Calculated properties

* strontium carbide in P3121: a search for surface states (r2SCAN) calculated extent of unoccupied surface states into the band gap 0.00 eV, calculated band gap narrowing due to occupied surface states 0.25 eV, calculated combined extension of occupied and unoccupied surface states into the gap 0.25 eV